DFT results

With r²SCAN+rVV10, we obtain for initially clean amorphous InGaZnO4 after adsorption of 6.0 HF/nm² (surface unit cell of 1.16 nm²) (remark: a rebuilt layer, which a real surface needn't reach; one patch of a glass that a learned potential made) a Q_Bader (mean) of added H bound to 1 O of 0.61 e and a d(H-O), mean for added H bonded to 1 O of 0.972 Å.

Calculations on La3Sn5 (space group Cmcm) (r2SCAN structure, axes b < a < c) with r²SCAN with spin–orbit coupling + Boltzmann transport with a constant mean free path (remark: the same calculation in r2SCAN missed its lab check) yield an apparent Hall density at T = 295 K based on the magnitude of the average R_H of 1.04 ×10²² cm⁻³ and a Hall mobility at 295 K divided by the mean free path in nm of 2.06 cm²/(V s).

With PBE0-D3(BJ)//ωB97X-D3(BJ), we obtain for dissociative electron ionisation of an isolated SbFBr2 molecule giving neutral SbBr2, F⁺ and 2 outgoing electrons (remark: not checked against measurements) a thermochemical threshold at 0 K of 21.82 eV.

With r²SCAN with HSE06 band edges, we obtain for Bi on Al's site in InAl7N8 (space group Cm) (an ordered alloy, on the 2a site with 4 N neighbours at a mean 1.91 Å) (remark: such peaks were too low in GaN) a free-to-bound emission peak (radiative electron capture, initial q = +1) of 1.64 eV.

With HSE06, we obtain for the (112) TB in monoclinic HfO2 (remark: not checked against measurements; a lower structure may exist) a grain boundary energy per unit area of 1.550 J m⁻².

With optB88-vdW//rev-vdW-DF2, we obtain for BO* → B* + O* on Mo(111) (remark: not checked against measurements) a reaction energy with each species adsorbed separately of 0.36 eV.

With LAK on r²SCAN geometries, we obtain for an O atom (bonded to 3 In, 1 Ga and 1 Zn; to 2 In, 1 Ga and 1 Zn without the defect; 2.77 Å from the defect) at an O vacancy holding one H (charge -1; as H on metal; the missing O was bonded to 3 In; nearest metals In at 1.5 Å, In at 2.2 Å, Ga at 2.5 Å, In at 2.7 Å and In at 3.5 Å) in amorphous phase of In-Ga-Zn-O with 3:1:2 cation stoichiometry (remark: such values missed their lab check; a learned potential made the glass; it may ionize in a larger cell; metals trap two of the electrons, and in HSE06 such forms are almost never as stable as charge +1; includes a lasting rearrangement of the glass) an oxygen-17 quadrupolar coupling C_Q of -3.07 MHz.

With scalar-relativistic r²SCAN, we obtain for a pair of neutral Be and Ag atoms in vacuum (lowest-lying state found, central collision (b = 0), energy in the centre-of-mass frame) (remark: not checked against measurements) a distance of closest approach at 1000 eV of 0.3603 Å and a distance of closest approach at 3000 eV of 0.2233 Å.